DFT results

Crystal, Space group, Method, Result
Ga2CuTe4, P-42m, r²SCAN+rVV10, ρλ product along the least favorable axis 38.1 ×10⁻¹⁶ Ω m²
Ga2Cr3Mo3, Pmm2, r2SCAN meta-GGA, ρλ product along the least favorable axis 29.3 ×10⁻¹⁶ Ω m²; current spin polarisation P 10 %
Bi2Ca3Sb, P63/mcm, r²SCAN+rVV10, ρλ product along the least favorable axis 95.3 ×10⁻¹⁶ Ω m²
AuNiSb2, P-3m1, r2SCAN meta-GGA, ρλ product along the least favorable axis 16.3 ×10⁻¹⁶ Ω m²
La2MgPt6B, R-3m, r2SCAN meta-GGA, ρλ product along the least favorable axis 69.2 ×10⁻¹⁶ Ω m²
Hf2Cu, C2/m, r2SCAN meta-GGA, ρλ product along the least favorable axis 27.5 ×10⁻¹⁶ Ω m²
PtRh2Sc5, I4/mcm, r2SCAN meta-GGA, ρλ product along the least favorable axis 32.2 ×10⁻¹⁶ Ω m²
PdRh6Cr2, C2/m, r2SCAN meta-GGA, ρλ product along the least favorable axis 9.99 ×10⁻¹⁶ Ω m²; current spin polarisation P 60 %
RhY3O, Cmcm, r2SCAN meta-GGA, ρλ product along the least favorable axis 53.5 ×10⁻¹⁶ Ω m²; current spin polarisation P 7 %
RuAl4, Cm, r2SCAN meta-GGA, ρλ product along the least favorable axis 30.8 ×10⁻¹⁶ Ω m²
RuZr6Sb2, P-62m, r2SCAN meta-GGA, ρλ product along the least favorable axis 32.2 ×10⁻¹⁶ Ω m²
Au7Ca3Si4, Imm2, r2SCAN meta-GGA, ρλ product along the least favorable axis 41.0 ×10⁻¹⁶ Ω m²